{"compound": "H adatom on Ru(10-15) precovered with 23.6 B atoms per nm²", "system": "1.35 nm² cell", "method": "rev-vdW-DF2", "remark": "the search may have missed a lower arrangement of the layer", "shortest bond from adsorbate H to surface B [Å]": 1.20}